DFT results

Lu2C3N6 (R32), Ge incorporated on the N sublattice (GeN), 1 in 18 by DD-RSH-CAM -> calculated highest occupied to lowest unoccupied eigenvalue gap 1.922 eV, total spin magnetic moment of the cell 1 μ_B, maximum local spin moment 0.112 μ_B
In2GaP3 (Pmm2), neutral Ga-site vacancy (VGa), 24-atom cell by HSE06 -> calculated highest occupied to lowest unoccupied eigenvalue gap 0.000 eV
Mg4Zn4S5Te3 (P3m1) by PBEsol+D3(BJ) -> calculated highest occupied to lowest unoccupied eigenvalue gap 0.051 eV
CdGa4Bi4S (Cm), Hg incorporated on the Ga sublattice (HgGa) (site 4 of 4), 1 in 12 by PBEsol -> calculated highest occupied to lowest unoccupied eigenvalue gap 0.000 eV
CaBi2O6 (P42/mnm), neutral O-site vacancy (VO) (site 1 of 2), 36-atom cell by r2SCAN+rVV10 -> calculated highest occupied to lowest unoccupied eigenvalue gap 0.000 eV
Sr3CoPtO6 (R-3c), Ga incorporated on the Pt sublattice (GaPt), 1 in 4 by HSE06 -> calculated highest occupied to lowest unoccupied eigenvalue gap 0.574 eV, total spin magnetic moment of the cell 13 μ_B, maximum local spin moment 2.844 μ_B
La2Ti2SiO9 (C2/m), In incorporated on the Ti sublattice (InTi) (site 1 of 2), 1 in 4 by HSE06 -> calculated highest occupied to lowest unoccupied eigenvalue gap 0.555 eV, maximum local spin moment 0.344 μ_B
orthorhombic bismuth metasilicate (Cmc21), Sb incorporated on the Si sublattice (SbSi), 1 in 4 by r2SCAN0 -> calculated highest occupied to lowest unoccupied eigenvalue gap 2.356 eV, total spin magnetic moment of the cell 1 μ_B, maximum local spin moment 0.200 μ_B
Hf3ZrS2Se6 (P3m1), P substituting for S (site 1 of 2), 1 in 8 by HSE06+D3(BJ) -> calculated highest occupied to lowest unoccupied eigenvalue gap 0.000 eV
ordered Sn0.25Ge0.625Si0.125 (Pmm2), neutral Sn on the Ge site (SnGe) (site 1 of 5), 32-atom cell by HSE06 -> calculated highest occupied to lowest unoccupied eigenvalue gap 0.164 eV
Ga5N2As2Sb (R3m), Si incorporated on the As sublattice (SiAs) (site 1 of 2), 1 in 8 by r2SCAN+D3(BJ)-ATM -> calculated highest occupied to lowest unoccupied eigenvalue gap 0.000 eV
CsZn4P2As (P4/mmm), neutral P-site vacancy (VP), 32-atom cell by HSE06 -> calculated highest occupied to lowest unoccupied eigenvalue gap 0.000 eV, maximum local spin moment 0.068 μ_B
orthorhombic CuGeO3 (Pmma) by optB86b-vdW (remark: not the ground state) -> calculated highest occupied to lowest unoccupied eigenvalue gap 0.000 eV
SnSb2Te4 (R-3m), Ga substituting for Sn, 25% Ga by rVV10 -> calculated highest occupied to lowest unoccupied eigenvalue gap 0.000 eV
Be4CdZn3Te8 (P3m1), Bi substituting for Zn (site 2 of 3), 16.7% Bi by r²SCAN -> calculated highest occupied to lowest unoccupied eigenvalue gap 0.000 eV
TaNbAsP (Cc), neutral Nb-site vacancy (VNb) (site 1 of 2), 32-atom cell by r2SCAN+rVV10 -> calculated highest occupied to lowest unoccupied eigenvalue gap 0.000 eV
Cr3GaHfSe8 (R3m), neutral Se-site vacancy (VSe) (next to 3 Cr), 26-atom cell by PBEsol (remark: doubtful: the moment doesn't fit the electron count, so bands are partly filled on this k-mesh) -> calculated highest occupied to lowest unoccupied eigenvalue gap 0.000 eV
8H-silicon carbide (P63mc), Zn incorporated on the Si sublattice (ZnSi) (site 4 of 4), 3.12% Zn by HSE06 -> calculated highest occupied to lowest unoccupied eigenvalue gap 0.000 eV
Hf2ZrS4Se2 (P-3m1) by LDA -> calculated highest occupied to lowest unoccupied eigenvalue gap 0.046 eV
In3Ga2As3Sb2 (I-4m2), neutral Ga vacancy, 30-atom cell by HSE06 -> calculated highest occupied to lowest unoccupied eigenvalue gap 0.000 eV
CsRb3Zn2Sn2 (Pm), Ga incorporated on the Zn sublattice (GaZn), 1 in 8 by LDA -> calculated highest occupied to lowest unoccupied eigenvalue gap 0.000 eV
SnTaO3 (C2) by HSE06 -> calculated highest occupied to lowest unoccupied eigenvalue gap 0.107 eV
Hf3S4Se2, Y incorporated on the Hf sublattice (YHf) in a sheet, 1 in 12 by HSE06 -> calculated highest occupied to lowest unoccupied eigenvalue gap 0.000 eV
In2Ga4AsSb5 (P3m1), Se incorporated on the Sb sublattice (SeSb) (site 3 of 5), 1 in 15 by r2SCAN+D3(BJ)-ATM -> calculated highest occupied to lowest unoccupied eigenvalue gap 0.000 eV